formula, system, functional, peak restoring force on the SiF group [eV/Å], vertical displacement of SiF at maximum force [Å], polar emission angle of SiF on clearing the surface [deg], translational kinetic energy of SiF parallel to the surface at the moment of escape [eV], kinetic part of the SiF rovibrational energy at escape [eV], E_kin of the slab at the instant the ejected SiF clears the surface [eV]
"(100) face of silicon, 2×1 reconstructed and covered with one hydrogen per dimer atom, after 1.7 hydrogen atoms per square nanometer are swapped for fluorine", "recoil ejection of SiF from the surface, 8.683 eV of recoil energy imparted along the outward normal to the entire SiF moiety, attached via 3 Si–Si bonds with its Si lying 1.51 Å beneath the topmost atom, 1.18 nm² simulation cell, 0 K, single run", r²SCAN molecular dynamics, 4.68, 1.20, 44, 0.54, 0.04, 0.69
"Si0.5Ge0.5(100)-(2×1), with one H on each dimer atom, then modified (H replaced by F: 3.3 per nm²)", "recoil ejection of SiF from the surface, 7.502 eV of recoil energy imparted along the outward normal to the entire SiF moiety, attached via 3 Si–Ge bonds with its Si lying 1.52 Å beneath the topmost atom, 1.22 nm² simulation cell, 0 K, single run", r²SCAN molecular dynamics, 4.18, 1.05, 44, 0.43, 0.01, 0.48